DFT results

β-trisilicon tetranitride (P63/m, No. 176), complex of a silicon-on-nitrogen antisite defect and magnesium replacing silicon, charge -1, on the N site with 3 Si at 1.73 Å, atom: Mg with 4 N at 1.92 to 2.50 Å and 1 Si at 2.50 Å, part of the defect; DFT (r2SCAN); ground-state Bader charge of Mg: 1.61 e
an extra Mg atom in amorphous SiOCN with 11% H, charge 0, mean over cells; DFT (r2SCAN) (remark: the glass is a bond-switching model); Bader charge of Mg at the transition state of migration: 1.70 e; total magnetic moment at the transition state of migration: 0.0 μB; nearest-neighbor distance of Mg at the transition state of migration: 1.78 Å; distortion energy of the amorphous matrix at the saddle point for migration: 5.96 eV
baddeleyite (zirconium oxide), complex of titanium replacing zirconium and magnesium replacing zirconium, charge 0, atom: Mg with 7 O at 2.02 to 2.38 Å, part of the defect; DFT (r2SCAN); ground-state Bader charge of Mg: 1.71 e